Calculated properties

Within r2SCAN, Ca2Ir2ZnAl3 in Cm is found to have an interband ε2 (0.5 eV) of 63, an interband ε2 (0.75 eV) of 39, an interband ε2 (1 eV) of 26, an interband ε2 (1.25 eV) of 21, an interband ε2 (1.5 eV) of 19 and an interband ε2 (2 eV) of 13.

Pt2CuZn in Fm-3m was studied in r2SCAN, where its interband ε2 (0.5 eV) equals 11, its interband ε2 (0.75 eV) equals 21, its interband ε2 (1 eV) equals 33, its interband ε2 (1.25 eV) equals 33, its interband ε2 (1.5 eV) equals 28 and its interband ε2 (2 eV) equals 20.

Ca2LaRh9 in R-3m was studied in r2SCAN, where its interband ε2 (0.5 eV) equals 122, its interband ε2 (0.75 eV) equals 72, its interband ε2 (1 eV) equals 58, its interband ε2 (1.25 eV) equals 44, its interband ε2 (1.5 eV) equals 36 and its interband ε2 (2 eV) equals 27.

CaAg5In2 in Immm, orthorhombic was studied in r2SCAN, where its interband ε2 (3 eV) equals 6.0 and its interband ε2 (5 eV) equals 3.8.

Within r2SCAN, Ba2W2N5 in C2/m, monoclinic is found to have an interband ε2 (0.5 eV) of 0.34, an interband ε2 (0.75 eV) of 1.1, an interband ε2 (1 eV) of 1.3, an interband ε2 (1.25 eV) of 1.8, an interband ε2 (1.5 eV) of 1.9 and an interband ε2 (2 eV) of 4.2.

Sc4CuC2S in P-6m2, hexagonal was studied in r2SCAN, where its interband ε2 (3 eV) equals 12 and its interband ε2 (5 eV) equals 6.6.

Within r2SCAN+rVV10, Ba10Bi4O3 in I4/mmm, tetragonal is found to have an interband ε2 (3 eV) of 8.9 and an interband ε2 (5 eV) of 5.6.

Within r2SCAN, PrPtGa in Pnma is found to have an interband ε2 (0.5 eV) of 93, an interband ε2 (0.75 eV) of 65, an interband ε2 (1 eV) of 48, an interband ε2 (1.25 eV) of 32, an interband ε2 (1.5 eV) of 18 and an interband ε2 (2 eV) of 13.